First-principles data

| Formula | Case | Functional | Ge-Se Wiberg bond order (bond to the leaving group) | Intrinsic atomic orbital charge on the central Ge [e] | Intrinsic atomic orbital charge on the leaving Se [e] |
|---|---|---|---|---|---|
| transition state no. 3 for Ge-Se bond cleavage of the GeSe cluster model GeH₂(OH)-SeGeH₃ by aqueous H₃O⁺-assisted acid hydrolysis | 3 further explicit waters, etchant at 1 mol/L, associative path; at this point: Ge-Se breaks and H transfer | ωB97M-V/SMD//B3LYP-D4 | 0.16 | 1.14 | -0.20 |